According to HSE06 (partly with r²SCAN force constants) + T-matrix and Boltzmann transport, Ga on Si's site in 3C-SiC (F-43m) (charge -1, no free-carrier scattering) (remark: the same calculation in r2SCAN missed its lab check on dopants that give free carriers; the defect's scattering is probably a little low; may not be converged in the phonon mesh) has a lattice thermal conductivity at room temperature for a defect concentration of 1 × 10¹⁷ cm⁻³ of 539 W/m·K, a phonon thermal conductivity at room temperature and a defect density of 1 × 10¹⁸ cm⁻³ of 523 W/m·K, a lattice thermal conductivity at room temperature for a defect concentration of 1 × 10¹⁹ cm⁻³ of 437 W/m·K, a kph (300 K, defect conc. 1e20 cm⁻³) of 261 W/m·K and a lattice part of the thermal conductivity at room temperature with 1 × 10²¹ defects per cm³ of 116 W/m·K.

According to r²SCAN + T-matrix and Boltzmann transport, a vacancy on the O sublattice of GaInZnO4 (No. 160) (ordered structure, O site coordinated by 3 Ga and 1 Zn, +2 charge state, electron-phonon scattering neglected, defect concentration 1×10²⁰ cm⁻³, directionally averaged) (remark: this method missed its lab check on dopants that give free carriers; the defect's scattering is probably a little low; the change in the bonds probably reaches beyond the atoms calculated; the real, disordered material conducts heat much less well; a lower structure may have been missed; this charge state may not be the stable one) has a κL (300 K, boundary MFP 20 nm) of 4.74 W/m·K, a κL (300 K, boundary MFP 100 nm) of 8.02 W/m·K and a κL (300 K, boundary MFP 1000 nm) of 13.5 W/m·K.

According to r²SCAN + T-matrix and Boltzmann transport, the O(N) defect in AlN (defects of charge +1 at 1×10²⁰ cm⁻³, no scattering by free electrons or holes, mean over crystal directions) (remark: this method missed its lab check on dopants that give free carriers) has a LTC at room temperature with the defect modelled solely by its mass difference ΔM of 344 W/m·K.

At the r²SCAN + T-matrix and Boltzmann transport level, the As(O) defect in corundum-type Ga2O3 (defects of charge -1 at 1×10²⁰ cm⁻³, no scattering by free electrons or holes, mean over crystal directions) (remark: this method missed its lab check on dopants that give free carriers) shows a LTC at room temperature with the defect modelled solely by its mass difference ΔM of 15.8 W/m·K.

At the r²SCAN + T-matrix and Boltzmann transport level, a vacancy on the As sublattice of GaAs (q = +1, without phonon-carrier scattering) (remark: this method missed its lab check on dopants that give free carriers; the defect's scattering is probably a little low; a lower structure may have been missed; this charge state may not be the stable one) shows a lattice thermal conductivity at room temperature for a defect concentration of 1 × 10¹⁷ cm⁻³ of 42.4 W/m·K, a phonon thermal conductivity at room temperature and a defect density of 1 × 10¹⁸ cm⁻³ of 40.9 W/m·K, a lattice thermal conductivity at room temperature for a defect concentration of 1 × 10¹⁹ cm⁻³ of 32.5 W/m·K, a kph (300 K, defect conc. 1e20 cm⁻³) of 16.0 W/m·K and a lattice part of the thermal conductivity at room temperature with 1 × 10²¹ defects per cm³ of 5.68 W/m·K.

At the HSE06 (partly with r²SCAN force constants) + T-matrix and Boltzmann transport level, the Ge(Al) defect in corundum (Al2O3) (defects of charge +1 at 1×10²⁰ cm⁻³, no scattering by free electrons or holes, mean over crystal directions) (remark: the same calculation in r2SCAN missed its lab check on dopants that give free carriers; the defect's scattering is probably a little low) shows a lattice thermal conductivity κL at room temperature including only the force-constant perturbation of the defect of 36.4 W/m·K.

According to r²SCAN + T-matrix and Boltzmann transport, Y on C's site in C (Fd-3m) (charge -1, no free-carrier scattering) (remark: this method missed its lab check on dopants that give free carriers) has a lattice thermal conductivity at room temperature for a defect concentration of 1 × 10¹⁷ cm⁻³ of 2310 W/m·K, a phonon thermal conductivity at room temperature and a defect density of 1 × 10¹⁸ cm⁻³ of 2140 W/m·K, a lattice thermal conductivity at room temperature for a defect concentration of 1 × 10¹⁹ cm⁻³ of 1360 W/m·K and a kph (300 K, defect conc. 1e20 cm⁻³) of 386 W/m·K.

At the r²SCAN + T-matrix and Boltzmann transport level, the N(i) defect in zinc-blende Ge0.5Si0.5 (No. 216) (modeled as ordered, q = -1 defects at 1E20/cm³, no phonon scattering by electrons or holes) (remark: this method missed its lab check on dopants that give free carriers; the real, disordered material conducts heat much less well) shows a LTC at room temperature with the defect modelled as massless and altering only the interatomic force constants of 53.6 W/m·K.

According to PBEsol (partly with r²SCAN force constants) + T-matrix and Boltzmann transport, the Sn(Hf) defect in monoclinic HfO2 (defects of charge -2 at 1×10²⁰ cm⁻³, no scattering by free electrons or holes, mean over crystal directions) (remark: the same calculation in r2SCAN missed its lab check on dopants that give free carriers; the defect's scattering is probably a little low; the host's anharmonic force constants fit less well than usual) has a lattice thermal conductivity κL at room temperature including only the force-constant perturbation of the defect of 10.5 W/m·K.

According to PBEsol (partly with r²SCAN force constants) + T-matrix and Boltzmann transport, N on P's site in zinc-blende GaP (F-43m) (neutral) (remark: the same calculation in r2SCAN missed its lab check) has a lattice thermal conductivity at room temperature for a defect concentration of 1 × 10¹⁷ cm⁻³ of 96.9 W/m·K, a phonon thermal conductivity at room temperature and a defect density of 1 × 10¹⁸ cm⁻³ of 96.4 W/m·K, a lattice thermal conductivity at room temperature for a defect concentration of 1 × 10¹⁹ cm⁻³ of 92.4 W/m·K, a kph (300 K, defect conc. 1e20 cm⁻³) of 70.3 W/m·K and a lattice part of the thermal conductivity at room temperature with 1 × 10²¹ defects per cm³ of 35.2 W/m·K.

At the r²SCAN + T-matrix and Boltzmann transport level, the P(O) defect in ZnO (charge state 0, 1 unpaired electron, isotropic average) (remark: this method missed its lab check; leaves out scattering by the defect's spin or reorientation; the change in the bonds probably reaches beyond the atoms calculated) shows a lattice thermal conductivity at room temperature for a defect concentration of 1 × 10¹⁷ cm⁻³ of 48.0 W/m·K, a phonon thermal conductivity at room temperature and a defect density of 1 × 10¹⁸ cm⁻³ of 47.5 W/m·K, a lattice thermal conductivity at room temperature for a defect concentration of 1 × 10¹⁹ cm⁻³ of 43.6 W/m·K, a kph (300 K, defect conc. 1e20 cm⁻³) of 28.5 W/m·K and a lattice part of the thermal conductivity at room temperature with 1 × 10²¹ defects per cm³ of 10.6 W/m·K.

According to r²SCAN + T-matrix and Boltzmann transport, the Fe(Si) defect in Si (q = -1, 1 unpaired spin, without phonon-carrier scattering) (remark: this method missed its lab check on dopants that give free carriers; leaves out scattering by the defect's spin or reorientation; rough, as it's largely extrapolated to long waves; rough, as its electronic state depends on the k-points) has a lattice part of the thermal conductivity at room temperature with 1 × 10²¹ defects per cm³ of 8.75 W/m·K.